First-principles data

When a free-standing (001) film of 6 cation layers cut from polar orthorhombic (Pca21) HfO2 (polar axis c, 1×2 cell, with 2 × (OH⁻ added on the positive face and H⁺ added on the negative face), doped with 2 Sc for Hf and 1 O vacancy per 52 Å² cell, dopants in the outermost cation layer at the polarization's positive face) is calculated with r2SCAN+rVV10 (remark: not checked against measurements), the solution energy (taking up bixbyite Sc2O3 and giving off monoclinic HfO2) is 0.042 eV per Sc.